Simulation summary

Task: estimate the r2SCAN result for NbPdAu₇ in Imm2.
Answer: mean separation ⟨d⟩ between gold and its 12 closest neighbors 2.911 Å

Q: What does HSE06 give for the (112̄0) facet of Ta₂WN₃ in P6̄m2 (5.8-Å-thick slab)?
A: The DOS within ~0.2 eV of EF is 0.386 states/eV per atom.

Q: What does rVV10 give for a neutral Mn vacancy in manganese(IV) chloride (MnCl₄) in C2/c (30-atom supercell)?
A: The calculated largest gap near EF is 0.757 eV and the calculated ε(lowest unoccupied) − ε(highest occupied) is 0.000 eV.

Task: estimate the MS0 result for CdHgMgO₃ in Cc.
Answer: hole eff. mass (directional harmonic avg.) 0.507 m_0

Q: What does HSE06 give for Ga substituting for Al in NbCo3Al2 in P4/mmm (1 in 8)?
A: The DOS within ~0.4 eV of EF is 0.351 states/eV per atom.

Task: estimate the PBEsol result for the (010) facet of vanadium(IV) oxide (VO₂) in P1̄ (5.0-Å-thick slab).
Answer: work function 4.81 eV
Measurements on VO2 (P21/c) find a work function of 4.81 eV.

Task: estimate the r2SCAN result for the (101̄0) facet of Li₂IrSi₃ in P6₃/mmc (8.6-Å-thick slab).
Answer: mean nearest-neighbor separation 2.504 Å, slab thickness between the outermost nuclei 7.273 Å and minimum nearest-neighbour distance 2.346 Å

Q: What does PET-MAD-S 1.6 (machine-learned potential) give for Pd₂Au in C2/c?
A: The formation energy is -0.02 eV/atom.

Task: estimate the LDA result for ZrAg4 in I4/m.
Answer: DOS within ~0.2 eV of EF 0.426 states/eV per atom

Q: What does LDA give for a Sn-on-Al substitution in ScIn₂AlO₆ in R3 (substitution level 1/4)?
A: The calculated largest gap near EF is 2.347 eV and the calculated ε(lowest unoccupied) − ε(highest occupied) is 0.000 eV.

Task: estimate the r2SCAN result for the (110) facet of Sc₂PdAg in Fm3̄m (7.0-Å-thick slab).
Answer: DOS within ~0.2 eV of EF 0.802 states/eV per atom

Q: What does PBEsol give for the (100) facet of BaZn₂Sb₂ in P4/nmm (12.6-Å-thick slab) (remark: doubtful)?
A: The DOS within ~0.2 eV of EF is 0.380 states/eV per atom.

Q: What does PBEsol give for a Ge-on-As substitution (next to 4 Al) in ordered Ga₀.₂₅Al₀.₇₅P₀.₂₅As₀.₇₅ in Amm2 (substitution level 1/18) (remark: doubtful: it relaxed to a cell whose proportions differ from the given one's by over 8%)?
A: The ΔE_sub is 1.88 eV.

Q: What does r2SCAN give for the (010) facet of Bi₂InS₄I in C2/m (5.9-Å-thick slab)?
A: The calculated smallest direct gap is 1.494 eV.

Q: What does evGW@r2SCAN give for Li₅AgO₄ in C2/m?
A: The median of the energy distribution of optical transitions is 8.714 eV.

Task: estimate the r2SCAN+rVV10 result for Cd substituting for Si in hexagonal diamond Si in P63/mmc (1 in 48) (remark: doubtful: the moment doesn't fit the electron count, so bands are partly filled on this k-mesh).
Answer: net spin magnetisation per cell 1.358 Bohr magnetons and largest local magnetic moment (spin contribution) 0.102 Bohr magnetons

Task: estimate the r2SCAN result for the (101) facet of VMo₄Ge₃ in I4/mcm (6.5-Å-thick slab).
Answer: mean nearest-neighbor separation 2.549 Å, slab thickness between the outermost nuclei 5.253 Å and minimum nearest-neighbour distance 2.440 Å

Q: What does PBEsol give for the (11-20) surface of SrPdAs in P63/mmc (6.4 Å film)?
A: The work function is 3.58 eV.

Task: estimate the BLYP result for a neutral Sb vacancy in C1b NiMnSb (24-atom supercell).
Answer: DOS within ~0.4 eV of EF 0.415 states/eV per atom, near-EF spin polarization 30.32 %, net spin magnetisation per cell 32.05 Bohr magnetons and largest local magnetic moment (spin contribution) 3.700 Bohr magnetons

Task: estimate the PBEsol result for neutral antisite Ge on the Cu sublattice in CaCoCuGe₂ in I4̄m2 (25-atom supercell).
Answer: average outward displacement of the defect's nearest neighbors 0.105 Å and largest displacement magnitude among host-lattice atoms 0.105 Å

Task: estimate the r2SCAN result for a P-on-N substitution in manganese mononitride (MnN) in I4/mmm (substitution level 1/16) (remark: doubtful).
Answer: net spin magnetisation per cell 0.271 Bohr magnetons

Task: estimate the r2SCAN+rVV10 result for a P-on-O substitution (site 4 of 5) in LiHFeAsO₅ in P1̄ (substitution level 1/20) (remark: not the ground state).
Answer: net spin magnetisation per cell 19 Bohr magnetons and largest local magnetic moment (spin contribution) 4.119 Bohr magnetons

Task: estimate the HSE06 result for the (010) facet of LaYPd₂In₄ in Amm2 (6.8-Å-thick slab).
Answer: work function 3.81 eV

Task: estimate the MS1 result for a P-on-O substitution (3-fold site) in trilead tetraoxide (Pb₃O₄) in Pbam (substitution level 1/16) (remark: doubtful: the moment doesn't fit the electron count, so bands are partly filled on this k-mesh).
Answer: net spin magnetisation per cell 0.874 Bohr magnetons and largest local magnetic moment (spin contribution) 0.187 Bohr magnetons